First-principles data

When a neutral antimony vacancy defect (VSb) (site 2 of 6) in InAl5Sb6 [Pm] (24-atom cell, from the pure elements) is calculated with MS0 (remark: doubtful: it includes the strain energy of another functional's geometry), the E_f is 3.4 eV. We ran r²SCAN-L on a neutral aluminum vacancy defect (VAl) (site 5 of 5) in Ti3TaCoAl5 [P4mm] (40-atom cell, from the pure elements) (remark: doubtful: it includes the strain energy of another functional's geometry) and found that its E_f is 3.0 eV.